First-principles data

an As dangling bond (backed by one As, one Ga and one In) with added OH near the interface of Al2O3 on As-terminated In0.5Ga0.5As(001), 1.3 Å into the In0.5Ga0.5As from interface 2, the lower As-terminated (001) face of In0.5Ga0.5As against Al2O3 by HSE06 (remark: one site in one model; the site was built around H, so may be tight; a lower structure may be missing; the passivant doesn't stay bonded at the defect; the defect moves or rebonds away from this site; its depth differs with its charge; not checked against measurements) -> BE relative to a free OH radical (positive = bound), charge state -1 initial and final 2.63 eV, energy released on binding a free OH radical, Fermi level at the middle of the In₀.₅Ga₀.₅As band gap 3.14 eV, E_bind (> 0 for bound) with respect to free OH•, EF at CBM(In₀.₅Ga₀.₅As) 3.40 eV
SiO₂ layer on Si₀.₇₅Ge₀.₂₅(110) strained to match silicon in-plane, Si dangling bond (backed by three Si, a centre of the Pb family) with added OH near the interface, 0.8 angstroms inside the Si₀.₇₅Ge₀.₂₅ from interface 2 by HISS (remark: one site in one model; the site was built around H, so may be tight; a lower structure may be missing; not checked against measurements) -> BE relative to a free OH radical (positive = bound), charge state 0 initial and final 4.39 eV, binding energy relative to the gas-phase OH radical (positive when bound), Fermi energy at the VBM of Si₀.₇₅Ge₀.₂₅ 4.38 eV, energy released on binding a free OH radical, Fermi level at the middle of the Si₀.₇₅Ge₀.₂₅ band gap 4.39 eV, E_bind (> 0 for bound) with respect to free OH•, EF at CBM(Si₀.₇₅Ge₀.₂₅) 4.39 eV
OH-treated Ga dangling bond (N3 back-bonded) near the SiO₂/GaN interface on the polar faces, depth 0.6 Å in the GaN, Ga-polar (0001) face against SiO₂, interface 1 by r²SCAN (remark: one site in one model; the site was built around H, so may be tight; a lower structure may be missing; the passivant also bonds to other atoms; not checked against measurements) -> BE relative to a free OH radical (positive = bound), charge state +1 initial and final 1.94 eV, BE relative to a free OH radical (positive = bound), charge state 0 initial and final 4.66 eV, binding energy relative to the gas-phase OH radical (positive when bound), Fermi energy at the VBM of GaN 2.43 eV, energy released on binding a free OH radical, Fermi level at the middle of the GaN band gap 3.61 eV, E_bind (> 0 for bound) with respect to free OH•, EF at CBM(GaN) 4.66 eV